Formula  System  Functional  Remark  net charge of the gas-derived atoms from Bader analysis of the adsorbed product state [e]
α-cristobalite SiO2(101) at 4.9 OCH3/nm²  etch step (*O)3Si(OCH3) + HF(g) → (*O)2SiF(OCH3) + *OH (HF breaking the Si-O back bond), 1.63 nm² surface cell  r2SCAN+rVV10  the product has a lower form; charges from the smooth valence density  -0.18